Computed values

formation of the AlH(SiH$_{3}$)⁺/H⁻ ion pair in electron collisions with free AlH$_{2}$(SiH$_{3}$) molecules; PBE0-D3(BJ)//ωB97X-D3(BJ) (remark: not checked against measurements); thermochemical threshold at 0 K 9.42 eV
gas-phase dissociative electron attachment e⁻ + InCpMe → InCp⁻ (rearranged) + CH3; CCSD(T)//ωB97X-D3(BJ) (remark: not checked against measurements); thermochemical threshold at 0 K 0.38 eV
gas-phase dissociative ionization e⁻ + SiMe2(nBu) → SiMe2 + nBu⁺ (rearranged) + 2 e⁻; r2SCAN-D4//ωB97X-D3(BJ) (remark: not checked against measurements); thermochemical threshold at 0 K 9.73 eV
reaction TiCl(NH$_{2}$)$_{3}$(g) + e⁻ → TiCl(NH$_{2}$)$_{2}$(g) + NH$_{2}$⁻(g); r2SCAN-D4//ωB97X-D3(BJ) (remark: not checked against measurements); thermochemical threshold at 0 K 3.08 eV
gas-phase dissociative ionization e⁻ + Rh(Me-amd)2 → Rh(Me-amd)⁺ + Me-amd + 2 e⁻, Me-amd: N,N'-dimethylacetamidinato; B2GP-PLYP-D3(BJ)//ωB97X-D3(BJ) (remark: not checked against measurements); thermochemical threshold at 0 K 10.44 eV
loss of H⁻ from GeH$_{3}$I on gas-phase electron attachment to leave neutral GeH$_{2}$I; B2GP-PLYP-D3(BJ)//ωB97X-D3(BJ) (remark: not checked against measurements); thermochemical threshold at 0 K 2.86 eV
the gas-phase ion-pair formation e⁻ + CoO(OH)2 → Co(OH)2⁺ + O⁻ + e⁻; r2SCAN-D4//ωB97X-D3(BJ) (remark: not checked against measurements); thermochemical threshold at 0 K 10.85 eV
the gas-phase dissociative electron attachment e⁻ + TiF2Cl2 → TiF2Cl + Cl⁻; B2GP-PLYP-D3(BJ)//ωB97X-D3(BJ) (remark: not checked against measurements); thermochemical threshold at 0 K 0.49 eV
the gas-phase ion-pair formation e⁻ + TiF4(C2H4) → TiF3(C2H4)⁺ + F⁻ + e⁻; B2GP-PLYP-D3(BJ)//ωB97X-D3(BJ) (remark: not checked against measurements); thermochemical threshold at 0 K 9.68 eV
gas-phase ion-pair formation e⁻ + Sn(OMe)2 → Sn(OMe)⁺ + OCH3⁻ + e⁻; PBE0-D3(BJ)//ωB97X-D3(BJ) (remark: not checked against measurements); thermochemical threshold at 0 K 8.41 eV
gas-phase ion-pair formation e⁻ + GaH2(OEt) → GaH(OEt)⁺ + H⁻ + e⁻; ωB97M-V//ωB97X-D3(BJ) (remark: not checked against measurements); thermochemical threshold at 0 K 9.48 eV
reaction MgF(NH$_{2}$)(g) + e⁻ → MgF⁺(g) + NH$_{2}$⁻(g) + e⁻; r2SCAN-D4//ωB97X-D3(BJ) (remark: not checked against measurements); thermochemical threshold at 0 K 10.65 eV
AlCl(NSi2H6) + Cl⁺ + 2e⁻ channel in the electron ionization of gas-phase AlCl2(NSi2H6); B2GP-PLYP-D3(BJ)//ωB97X-D3(BJ) (remark: not checked against measurements); thermochemical threshold at 0 K 17.88 eV
gas-phase dissociative electron attachment e⁻ + AlMe2(GeH3) → AlMe(GeH3)⁻ + CH3; B2GP-PLYP-D3(BJ)//ωB97X-D3(BJ) (remark: not checked against measurements); thermochemical threshold at 0 K 1.99 eV
gas-phase dissociative electron attachment e⁻ + ZnMe(dmae) → ZnMe + dmae⁻, dmae: 2-dimethylaminoethoxo; ωB97M-V//ωB97X-D3(BJ) (remark: not checked against measurements); thermochemical threshold at 0 K 2.46 eV
formation of the Mo(OH)⁺/F⁻ ion pair in electron collisions with free MoF(OH) molecules; PBE0-D3(BJ)//ωB97X-D3(BJ) (remark: not checked against measurements); thermochemical threshold at 0 K 9.62 eV
gas-phase dissociative ionization e⁻ + SiH(NMe2) → Si(NMe2) + H⁺ + 2 e⁻; B2GP-PLYP-D3(BJ)//ωB97X-D3(BJ) (remark: not checked against measurements); thermochemical threshold at 0 K 16.70 eV
CF$_{3}$CFBr + F⁺ + 2e⁻ channel in the electron ionization of gas-phase C$_{2}$F$_{5}$Br, parent molecule: bromopentafluoroethane; PBE0-D3(BJ)//ωB97X-D3(BJ); thermochemical threshold at 0 K 22.20 eV
gas-phase OH⁺ formation via e⁻ + AlCl(OH)$_{2}$ → AlCl(OH) + OH⁺ + 2e⁻; B2GP-PLYP-D3(BJ)//ωB97X-D3(BJ) (remark: not checked against measurements); thermochemical threshold at 0 K 18.37 eV
gas-phase dissociative ionization e⁻ + Te(SiMe3) → Te + SiMe3⁺ + 2 e⁻; CCSD(T)//ωB97X-D3(BJ) (remark: not checked against measurements); thermochemical threshold at 0 K 9.10 eV
the gas-phase dissociative ionization e⁻ + Zr(NMe2)(OH)2 → Zr(OH)2⁺ + NMe2 + 2 e⁻; B2GP-PLYP-D3(BJ)//ωB97X-D3(BJ) (remark: not checked against measurements); thermochemical threshold at 0 K 10.26 eV
gas-phase dissociative ionization e⁻ + GaMe(AsH3) → Ga(AsH3) + CH3⁺ + 2 e⁻; ωB97M-V//ωB97X-D3(BJ) (remark: not checked against measurements); thermochemical threshold at 0 K 12.40 eV
loss of F⁻ from RuF(OH) on gas-phase electron attachment to leave neutral Ru(OH); ωB97M-V//ωB97X-D3(BJ) (remark: not checked against measurements); thermochemical threshold at 0 K 1.70 eV
gas-phase dissociative ionization e⁻ + AlMe(SiMe3) → AlMe + SiMe3⁺ + 2 e⁻; r2SCAN-D4//ωB97X-D3(BJ) (remark: not checked against measurements); thermochemical threshold at 0 K 7.85 eV
gas-phase dissociative ionization e⁻ + WF6(NHMe2) → WF6 + HNMe2⁺ + 2 e⁻; ωB97M-V//ωB97X-D3(BJ) (remark: not checked against measurements); thermochemical threshold at 0 K 8.88 eV
gas-phase dissociative electron attachment e⁻ + In(OiPr)2 → In(OiPr) + OiPr⁻; PBE0-D3(BJ)//ωB97X-D3(BJ) (remark: not checked against measurements); thermochemical threshold at 0 K -0.42 eV
gas-phase dissociative electron attachment e⁻ + Si(NMe2)3(OEt) → Si(NMe2)3⁻ + OEt; PBE0-D3(BJ)//ωB97X-D3(BJ) (remark: not checked against measurements; a structure keeps a stray imaginary mode); thermochemical threshold at 0 K 3.96 eV
gas-phase dissociative ionization e⁻ + Hf(NMe2)(OH) → Hf(OH) + NMe2⁺ + 2 e⁻; CCSD(T)//ωB97X-D3(BJ) (remark: not checked against measurements; a ground state's spin is unsure; the ion is taken intact, though it has a lower isomer); thermochemical threshold at 0 K 12.92 eV
gas-phase dissociative ionization e⁻ + AlBr3(py) → AlBr3⁺ + pyridine + 2 e⁻, py: pyridine; r2SCAN-D4//ωB97X-D3(BJ) (remark: not checked against measurements); thermochemical threshold at 0 K 11.95 eV
gas-phase dipolar dissociation e⁻ + ZnF → Zn⁺ + F⁻ + e⁻; ωB97M-V//ωB97X-D3(BJ) (remark: not checked against measurements); thermochemical threshold at 0 K 8.98 eV
gas-phase dissociative ionization e⁻ + SnMe2(OH) → SnMe(OH) + CH3⁺ + 2 e⁻; r2SCAN-D4//ωB97X-D3(BJ) (remark: not checked against measurements); thermochemical threshold at 0 K 11.35 eV
gas-phase ion-pair formation e⁻ + AlMe(SiH3) → AlMe⁺ + SiH3⁻ + e⁻; B2GP-PLYP-D3(BJ)//ωB97X-D3(BJ) (remark: not checked against measurements); thermochemical threshold at 0 K 7.89 eV